Simulation summary

According to DFT (r2SCAN), ZrNbP2 in R3m, rhombohedral has a density of states within about 0.2 eV of the Fermi level of 0.566 states/eV per atom, a mean Fermi velocity of 4.137 10⁵ m/s, a Drude plasma energy (mean over directions) of 4.055 eV, a Drude plasma energy (in the basal plane) of 3.879 eV, a Drude plasma energy (along c) of 4.386 eV and a resistivity times mean free path, ρλ (mean over directions) of 13.07 10⁻¹⁶ Ω m².
According to DFT (r2SCAN), Ru2AlCu in R-3m, rhombohedral (lattice parameters set to Ru2NiCu values) (remark: doubtful) has a density of states within about 0.2 eV of the Fermi level of 0.842 states/eV per atom.